{"formula": "alpha-Al2O3", "case": "carbon–vacancy complex (C_Al–V_O), total magnetic moment 0 μB for q = +3 and 1 μB for q = +2, metastable configuration at q = +3", "xc": "HSE", "remark": "one charge is never the lowest (negative U); the carrier changes its orbital on the way; such barriers missed their lab check, and real ones can be far lower", "Marcus capture barrier (electron capture at charge +3) [eV]": 0.68, "classical capture barrier from the configuration-coordinate curves (hole capture at charge +2) [eV]": 0.15, "Marcus capture barrier (hole capture at charge +2) [eV]": 0.12}
{"formula": "wurtzite ZnO", "sg": "P63mc", "case": "Ni on Zn's site, net spin 3 μB at charge +1 and 2 μB at charge 0", "xc": "HISS", "remark": "such barriers missed their lab check, and real ones can be far lower", "Marcus capture barrier (electron capture at charge +1) [eV]": 0.39, "classical capture barrier from the configuration-coordinate curves (hole capture at charge 0) [eV]": 0.00, "Marcus capture barrier (hole capture at charge 0) [eV]": 0.00}